Computed values

* gas-phase dissociative ionization e⁻ + GaEt2Cl → GaEtCl + C2H5⁺ + 2 e⁻: CCSD(T)//ωB97X-D3(BJ) (remark: not checked against measurements) thermochemical reaction threshold ΔE(0 K) 11.11 eV
* OH⁻ formation via Te atom loss upon electron attachment to gas-phase Te(OH): PBE0-D3(BJ)//ωB97X-D3(BJ) (remark: not checked against measurements) thermochemical reaction threshold ΔE(0 K) 1.01 eV
* gas-phase dissociative ionization e⁻ + WO2(NEtMe)2 → WO2(NEtMe)⁺ (rearranged) + NEtMe + 2 e⁻: PBE0-D3(BJ)//ωB97X-D3(BJ) (remark: not checked against measurements) thermochemical reaction threshold ΔE(0 K) 11.72 eV
* gas-phase dissociative ionization e⁻ + HNEtMe → NEtMe⁺ (rearranged) + H + 2 e⁻, parent molecule: ethylmethylamine: CCSD(T)//ωB97X-D3(BJ) thermochemical reaction threshold ΔE(0 K) 9.17 eV